Compound & Space group & System & Theory & HSE06 generalized Kohn–Sham gap underlying the G₀W₀ calculation [eV] \\
\hline
triclinic TcB6O12 & P-1, triclinic & start: HSE06 & DFT (HSE06) & 1.55 \\